Compound	Space group	System	Method	Remark	Result
SrSiO3	P-1	Li on Sr's site, site 2i at 0.41 0.77 0.35	r²SCAN with HSE06 band edges	further charges may be stable	number of unpaired spins in charge state 0 1; number of unpaired spins in charge state -1 0.00
Al7BN8	Cm	N on B's site	r²SCAN with HSE06 band edges	-	number of unpaired spins in charge state +2 0.00; number of unpaired spins in charge state +1 1; number of unpaired spins in charge state 0 0.00; number of unpaired spins in charge state -1 1; number of unpaired spins in charge state -2 0.00
Sr2Hf3O8	C2/m	substitutional Li on the Sr site (Li_Sr)	r²SCAN with HSE06 band edges	-	number of unpaired spins in charge state +1 0.00; number of unpaired spins in charge state 0 1; number of unpaired spins in charge state -1 0.00
Ag2BeSiSe4	I-4	vacancy on the Be sublattice (V_Be)	r²SCAN with HSE06 band edges	further charges may be stable	number of unpaired spins in charge state 0 2; number of unpaired spins in charge state -1 1; number of unpaired spins in charge state -2 0.00
SrMg3TiN4	I41/a	Li on Mg's site, site 16f at 0.02 0.41 0.56	r²SCAN with HSE06 band edges	further charges may be stable	number of unpaired spins in charge state 0 1; number of unpaired spins in charge state -1 0.00
SiS2	P2_1/c	substitutional Mn on the Si site (Mn_Si)	r²SCAN+rVV10 with HSE06 band edges	-	number of unpaired spins in charge state +1 2; number of unpaired spins in charge state 0 3; number of unpaired spins in charge state -1 4; number of unpaired spins in charge state -2 5
LuNbO4	P2/c	F on O's site, site 4g at 0.25 0.07 0.59	r²SCAN with HSE06 band edges	further charges may be stable	number of unpaired spins in charge state +1 0.00; number of unpaired spins in charge state 0 1
LiVO2(TeO3)	P2_12_12_1	vacancy on the O sublattice (v_O), on the 4a site, fractional coordinates 0.18, 0.68, 0.08	r²SCAN with HSE06 band edges	further charges may be stable	number of unpaired spins in charge state +2 0.00; number of unpaired spins in charge state +1 1; number of unpaired spins in charge state 0 0.00
Rb3Pr3P4S16	P-1	interstitial Rb	r²SCAN+rVV10 with HSE06 band edges	further charges may be stable	number of unpaired spins in charge state +1 0.00; number of unpaired spins in charge state 0 1
CoSbS3	Pnma	Ni on Sb's site	r²SCAN with HSE06 band edges	-	number of unpaired spins in charge state 0 1; number of unpaired spins in charge state -1 2; number of unpaired spins in charge state -2 1
Cu3Ta7O19	P6_3/m	vacancy on the O sublattice (V_O), crystallographic site 4e, x/a = 0, y/b = 0, z/c = 0.16	r²SCAN with HSE06 band edges	further charges may be stable	number of unpaired spins in charge state +2 0.00; number of unpaired spins in charge state +1 1; number of unpaired spins in charge state 0 0.00
Cu2HgSnS4	I-42m	Cu on Hg's site	r²SCAN with HSE06 band edges	-	number of unpaired spins in charge state 0 1; number of unpaired spins in charge state -1 0.00
Ba4TiSb4	P4_2/nmc	vacancy on the Sb sublattice (V_Sb)	r²SCAN+rVV10 with HSE06 band edges	-	number of unpaired spins in charge state +2 1; number of unpaired spins in charge state 0 1
SnSiSe3	P2_1/c	Si on the Se site (Si_Se), crystallographic site 4e, x/a = 0.51, y/b = 0.72, z/c = 0.81	r²SCAN+rVV10 with HSE06 band edges	further charges may be stable	number of unpaired spins in charge state +1 1; number of unpaired spins in charge state 0 0.00; number of unpaired spins in charge state -1 1; number of unpaired spins in charge state -2 0.00
MgGeO3 ilmenite	-	substitutional Fe on the Mg site (Fe_Mg)	r²SCAN with HSE06 band edges	-	number of unpaired spins in charge state +3 3; number of unpaired spins in charge state +2 4; number of unpaired spins in charge state +1 5; number of unpaired spins in charge state 0 4
La2O2Se	P-3m1	substitutional N on the O site (N_O)	r²SCAN with HSE06 band edges	-	number of unpaired spins in charge state +2 1; number of unpaired spins in charge state +1 0.00; number of unpaired spins in charge state 0 1; number of unpaired spins in charge state -1 0.00
wurtzite GaP	P6_3mc	P self-interstitial (P_i)	r²SCAN with HSE06 band edges	-	number of unpaired spins in charge state +1 0.00; number of unpaired spins in charge state 0 1; number of unpaired spins in charge state -1 0.00
RbPt2S3	R-3m	vacancy on the Pt sublattice (V_Pt), crystallographic site 9e, x/a = 0.5, y/b = 0, z/c = 0	r²SCAN with HSE06 band edges	further charges may be stable	number of unpaired spins in charge state +2 0.00; number of unpaired spins in charge state +1 1; number of unpaired spins in charge state 0 0.00; number of unpaired spins in charge state -1 1; number of unpaired spins in charge state -2 0.00
Cd5OS4	I-4m2	S on O's site	r²SCAN with HSE06 band edges	Its formation energy is below zero at every Fermi level, so either the crystal takes up this defect in bulk, or a competing phase that would limit it isn't listed	number of unpaired spins in charge state +1 1; number of unpaired spins in charge state 0 0.00
BaSr2GaO4F	I4/mcm	Sr vacancy	r²SCAN with HSE06 band edges	further charges may be stable	number of unpaired spins in charge state -1 1; number of unpaired spins in charge state -2 0.00
Pb3ZrTi2O9	Pmm2	substitutional N on the O site (N_O), Wyckoff position 1c at (0.5, 0, 0.65)	r²SCAN with HSE06 band edges	-	number of unpaired spins in charge state +3 0.00; number of unpaired spins in charge state +2 1; number of unpaired spins in charge state +1 0.00; number of unpaired spins in charge state -1 0.00
Ba2Nb2O7	Cmc21	W on Nb's site, site 4a at 0 0.34 0.45	r²SCAN with HSE06 band edges	further charges may be stable	number of unpaired spins in charge state +1 0.00; number of unpaired spins in charge state 0 1
HgP2	P4_32_12	vacancy on the P sublattice (V_P), Wyckoff site 8b, x = 0.02, y = 0.02, z = 0.63	r²SCAN with HSE06 band edges	further charges may be stable	number of unpaired spins in charge state +1 0.00; number of unpaired spins in charge state 0 1; number of unpaired spins in charge state -1 0.00
NaLi3SiO4	I4_1/a	O self-interstitial (O_i)	r²SCAN with HSE06 band edges	-	number of unpaired spins in charge state +1 1; number of unpaired spins in charge state 0 0.00; number of unpaired spins in charge state -1 1; number of unpaired spins in charge state -2 0.00
Zn2GaPN4	I-4	substitutional Mn on the Zn site (Mn_Zn), on the 2a site, fractional coordinates 0, 0, 0	r²SCAN with HSE06 band edges	-	number of unpaired spins in charge state +3 2; number of unpaired spins in charge state +2 3; number of unpaired spins in charge state +1 4; number of unpaired spins in charge state 0 5
antiperovskite Ca3BiN	-	substitutional C on the Bi site (C_Bi)	r²SCAN with HSE06 band edges	-	number of unpaired spins in charge state 0 1; number of unpaired spins in charge state -1 0.00
β-TaON	-	vacancy on the Ta sublattice (V_Ta)	r²SCAN with HSE06 band edges	-	number of unpaired spins in charge state +3 0.00; number of unpaired spins in charge state +1 0.00; number of unpaired spins in charge state -4 1; number of unpaired spins in charge state -5 0.00
Ba2CaF6	Immm	substitutional La on the Ba site (La_Ba)	r²SCAN with HSE06 band edges	further charges may be stable	number of unpaired spins in charge state +1 0.00; number of unpaired spins in charge state 0 1
K2LiAlP2	Ibam	P self-interstitial (P_i)	r²SCAN with HSE06 band edges	-	number of unpaired spins in charge state +2 1; number of unpaired spins in charge state +1 0.00; number of unpaired spins in charge state 0 1; number of unpaired spins in charge state -1 0.00
Mg3ZnO4	P4/mmm	Li on Mg's site, site 2h at 0.5 0.5 0.25	r²SCAN with HSE06 band edges	further charges may be stable	number of unpaired spins in charge state 0 1; number of unpaired spins in charge state -1 0.00
3R-MoSeS	-	Se on the Mo site (Se_Mo)	r²SCAN+rVV10 with HSE06 band edges	-	number of unpaired spins in charge state 0 0.00; number of unpaired spins in charge state -1 1; number of unpaired spins in charge state -2 0.00
Cd4Te3Se	P-43m	Se on the Cd site (Se_Cd)	r²SCAN+rVV10 with HSE06 band edges	-	number of unpaired spins in charge state +1 1; number of unpaired spins in charge state 0 0.00; number of unpaired spins in charge state -2 0.00